crystal & space group & case & functional & work function [eV] \\
\hline
Cu3Sn & I4/mmm & (100) surface, 9.6 Å film & PBEsol & 4.56 \\